1. CsCl-type NiAl(110) with one N adatom per surface cell, in-plane cell area 93 Å²: DFT (r2SCAN) d(Al–N), mean over bonds between added atoms and substrate 2.05 Å, d(Ni–N), mean over bonds between added atoms and substrate 1.86 Å
2. Al-terminated CsCl-type RuAl(100) with one adsorbed N atom per cell, 142 Å² surface cell: DFT (r2SCAN) d(Al–N), mean over bonds between added atoms and substrate 2.03 Å, d(Ru–N), mean over bonds between added atoms and substrate 2.33 Å